DFT results

- Y2Cu3AgGe4 (P-4m2): r²SCAN worst-axis ρ0λ 18.6 ×10⁻¹⁶ Ω m²
- Cu2SiS3 (Imm2): r²SCAN formation energy from the elements -0.5 eV/atom